melt-quenched amorphous InGaZnO<sub>4</sub> (quench rate 270 K/ps), O atom (bonded to 2 In and 1 Ga; 2.19 Å from the defect) at an O vacancy (charge 0; the missing O was bonded to 1 In and 2 Ga; nearest metals Ga at 1.7 Å, In at 2.0 Å, Ga at 2.1 Å, Ga at 3.0 Å and Zn at 3.3 Å) by LAK on r2SCAN geometries (remark: such values missed their lab check; a learned potential made the glass) → nuclear quadrupole coupling constant C_Q of ¹⁷O 3.82 MHz